Q: What does DFT (PBEsol) give for LaIn [I4/mmm]?
A: The atomic volume is 29 A^3/atom.

Task: estimate the r2SCAN meta-GGA result for Nb3Te4 (0001) [P63/m] (3.7 Å thick film) (remark: doubtful: it includes the strain energy of another functional's geometry).
Answer: specific surface energy 0.4 J/m^2

Q: What does DFT (PBEsol) give for the (11-20) surface of In3AlP4 [P3m1] (10.2 Å film)?
A: The specific surface energy is 0.6 J/m^2.

Task: estimate the DFT (PBE) result for MgBe3O4 [Cm].
Answer: average electron effective mass 0.48 m0